DFT results

Calculations on a two-dimensional structure of SnGeSeTe (Pm) (1L nanosheet) with rev-vdW-DF2 (remark: doubtful) yield a valence band maximum below the vacuum level of 4.9 eV. Calculations on the (010) facet of KY₂AgO₄ (C2/m) (5.1 Å thick film) with DFT (PBEsol) yield a valence band maximum below the vacuum level of 3.2 eV. With PBE0@PBE, we obtain for the (0001) facet of beta-silicon nitride (4.4 Å thick film) a valence band maximum below the vacuum level of 7.1 eV. With HSE06 hybrid DFT, we obtain for the (112̄0) facet of CaBe₂As₂ (P3̄m1) (5.7 Å thick film) a valence band maximum below the vacuum level of 4.5 eV. Calculations on the (100) facet of In₃Ga₂As₅ (I4̄m2) (6.4 Å thick film) with LAK yield a valence band maximum below the vacuum level of 5.1 eV. With rev-vdW-DF2, we obtain for a sheet of Sn2BiSb3Te8 (Pm) (2 layers) a valence band maximum below the vacuum level of 4.9 eV. Calculations on the (110) facet of zirconium titanate (C2/m) (3.7 Å thick film) with DFT-LDA yield a valence band maximum below the vacuum level of 7.5 eV. In experiments on BaTe (cubic, Fm-3m), the ionisation energy is 4.8 eV (298 K, photoelectric threshold). Calculations on the (110) facet of rock salt barium telluride (Fm3̄m) (4.9 Å thick film) with DFT (PBEsol) yield a valence band maximum below the vacuum level of 4.4 eV. Calculations on the (112̄0) facet of YScAlN₃ (P3m1) (8.0 Å thick film) with DFT (PBEsol) yield a valence band maximum below the vacuum level of 3.2 eV. Calculations on a two-dimensional structure of antimony sulfide (C2/m) (2-layer) with HSE06@PBE yield a valence band maximum below the vacuum level of 6.3 eV. Calculations on the (101̄0) facet of 2H-aluminum phosphide (13.4 Å thick film) with AM05 yield a valence band maximum below the vacuum level of 5.5 eV. Calculations on the (010) facet of Al₄P₃As (Cm) (5.9 Å thick film) with DFT (PBE) yield a valence band maximum below the vacuum level of 5.5 eV. Calculations on the (010) surface of In2GaAs3 (Cc) (6.3 Å film) with r2SCAN meta-GGA yield a valence band maximum below the vacuum level of 5.2 eV. Calculations on the (110) facet of Pb₂SSe (P4/mmm) (12.0 Å thick film) with DFT (PBEsol) yield a valence band maximum below the vacuum level of 4.4 eV. Measurements on CdSe (phase not stated) find an ionisation energy of 6.62 eV (single crystal, (110) face, 1x1 surface). Calculations on the (110) facet of cubic cadmium selenide (F4̄3m) (17.2 Å thick film) with RPBE yield a valence band maximum below the vacuum level of 5.6 eV. With LAK, we obtain for the (112̄0) facet of Ga₂Al₃As₅ (R3m) (8.1 Å thick film) a valence band maximum below the vacuum level of 5.5 eV.